Calculated properties

Q: What does DFT-HSE06 give for a (112̄0)-oriented ordered In₀.₅Ga₀.₅As₀.₂₅Sb₀.₇₅ surface (P3m1) (film 6.6 angstroms in thickness)?
A: The computed smallest direct gap is 1.126 eV.

Q: What does DFT (LDA) give for FeTa₂O₆ (C2/m)?
A: The largest spin moment on one atom is 3.588 μB.
Experiment gives FeTa2O6 (P42/mnm) an ordered moment of 4.08 μB (for Fe).